DFT results

According to PET-OMat-S (machine-learned potential), GaTe (gallium(II) telluride) [#160] (remark: doubtful: it includes the strain energy of another functional's geometry) has a formation energy from the elements of -0.35 eV atom⁻¹. Experiment gives GaTe (C2/m) a formation enthalpy of -78 kJ/mol (298 K, calorimetry).
According to HISS, Pb₃Sn₂Se₄Te [#160] (sheared by +6.75% between the [0001] and [1-100] axes) has a calculated lowest direct bandgap of 0.546 eV.
At the PET-OMat-S (machine-learned potential) level, Ca₄TaNbAs₆ [#5] shows a G_VRH of 14.75 GPa, an E_VRH of 40.23 GPa, a Poisson's ratio (Hill) of 0.364, a polycrystalline longitudinal elastic wave velocity v_l of 4.011 km s⁻¹, a polycrystalline shear wave velocity of 1.856 km s⁻¹ and an elastic Debye temperature θ_D of 203.6 K.
At the MS2 level, ZrRhAs [#216] shows an electron effective mass of 0.32 mₑ.
At the r²SCAN level, Hf₂VIrO₈ [#35] shows a formation energy from the elements of -2.78 eV atom⁻¹.
At the PBEsol level, Mg₂Hg₃Se₃Te₂ [#160] (-3% equibiaxial strain in (0001)) shows a min. optical phonon freq. at Γ (imag. as negative) of 15.14 cm⁻¹.
At the r²SCAN+D3(BJ) level, Ba3CdO4 [Cmmm] (remark: doubtful) shows a hole effective mass m_h* harmonically averaged over directions of 0.887 mₑ.
According to PBE0@PBE, InAl₃As₄ [#6] has a calculated band gap of 2.62 eV.